DFT results

crystal; symmetry; theory; mean U of the most electronegative anion's p shell by ACBN0 [eV]
VSCl; I4₁md, tetragonal; PBEsol with ACBN0's U's; 4.1